First-principles data

Sn₇S₅SeTe (R3m, rhombohedral) / MACE-MPA-0 (machine-learned potential) / formation energy: -0.39 eV per atom
TlInS (Cmcm), -2.4% biaxial strain in the (001) plane / PET-OMAD-S (machine-learned potential) / volume: 25.5 Å³ per atom
Hf-Ir-Pd compound Hf₂IrPd (Fm3̄m, cubic), on the lattice of Hf2MnPd / hybrid DFT (HSE06) / lowest optical phonon at the zone centre (negative if imaginary): 71.81 cm⁻¹
MgCu2Zn3 (Cmmm) / DFT (LDA) / density of states within about 0.4 eV of the Fermi level: 0.274 states/eV per atom